DFT results

PET-MAD corrected by r2SCAN, by classical dynamics gives sodium trititanate in P2_1/m, no. 11 an activation energy for Na diffusion with 2% Na vacancies from MD with a DFT-corrected potential of 1.03 eV.

PET-MAD corrected by r2SCAN+rVV10, by classical dynamics predicts that NaCaScBr6 in Fdd2 (element: Na, temperature: 600, vacancies: 2) has an activation energy for Na diffusion with 2% Na vacancies from MD with a DFT-corrected potential of 0.33 eV.

PET-OMat corrected by r2SCAN+rVV10, by classical dynamics predicts that Na3ErCl6 in P21/c (remark: the mean slope of a curved Arrhenius plot) has an activation energy for Na diffusion with 2% Na vacancies from MD with a DFT-corrected potential of 0.40 eV.

PET-MAD corrected by r2SCAN+rVV10, by classical dynamics predicts that sodium yttrium chloride in R-3, no. 148 (element: Na, temperature: 600, vacancies: 2) (remark: the mean slope of a curved Arrhenius plot) has an activation energy for Na diffusion with 2% Na vacancies from MD with a DFT-corrected potential of 0.75 eV.